## Ca3InGa (Cmcm), (001) surface plane, 5.3 Å thick layer
PBEsol results
D(E) averaged from about 0.2 eV below to about 0.2 eV above EF: 0.617 states/eV per atom

## NbNiGe (I4/mmm), (001) surface, 19.3 Å film
HSEsol results
D(E) averaged from about 0.2 eV below to about 0.2 eV above EF: 0.386 states/eV per atom

## Pt2PdNi3 (P3m1), (11-20) surface plane, 8.0 Å thick layer
HSE06 results
D(E) averaged from about 0.2 eV below to about 0.2 eV above EF: 0.333 states/eV per atom
electron spin polarization in an energy window around EF: -28.14 %
highest spin magnetic moment among all atomic sites: 1.442 μB

## Ta2VW3 (P4/mmm)
HSE06 results
D(E) averaged from about 0.2 eV below to about 0.2 eV above EF: 0.681 states/eV per atom

## NbFe4B2, slab model of the (100) surface, film thickness ~8 Å, plane indexed on the ordered lattice, Co replacing the outermost Fe atoms
r2SCAN results
D(E) averaged from about 0.2 eV below to about 0.2 eV above EF: 0.653 states/eV per atom
electron spin polarization in an energy window around EF: -16.27 %
highest spin magnetic moment among all atomic sites: 2.515 μB

## ordered Sn0.25Ge0.75 (Imm2)
LDA results
D(E) averaged from about 0.2 eV below to about 0.2 eV above EF: 0.065 states/eV per atom

## CoSe2, slab model of the (001) surface, slab thickness of about 10 Å
HSE06 results
D(E) averaged from about 0.2 eV below to about 0.2 eV above EF: 0.498 states/eV per atom

## Ti4TaCo5 (P4/mmm), (110) surface, 8.2 Å film
PBEsol results
D(E) averaged from about 0.2 eV below to about 0.2 eV above EF: 0.828 states/eV per atom
electron spin polarization in an energy window around EF: 8.25 %
highest spin magnetic moment among all atomic sites: 0.383 μB

## RuRh4Al5 (P4/mmm)
PBEsol results
D(E) averaged from about 0.2 eV below to about 0.2 eV above EF: 0.227 states/eV per atom
GH: 119.6 GPa
VRH-averaged elastic modulus E: 302.4 GPa
C11: 367.1 GPa
C12: 139.9 GPa
C13: 133.7 GPa

## BaCu4As2 (R-3m), (10-10) surface plane, 6.0 Å thick layer
PBEsol results
D(E) averaged from about 0.2 eV below to about 0.2 eV above EF: 0.350 states/eV per atom

## Mo2Ru4CuAl (R-3m), (11-20) surface plane, 8.5 Å thick layer
r2SCAN+D3(BJ)+SOC results
D(E) averaged from about 0.2 eV below to about 0.2 eV above EF: 0.619 states/eV per atom

## CaAl4 (I4/mmm), (100) surface plane, 4.3 Å thick layer
PBEsol results
remark: doubtful
D(E) averaged from about 0.2 eV below to about 0.2 eV above EF: 0.588 states/eV per atom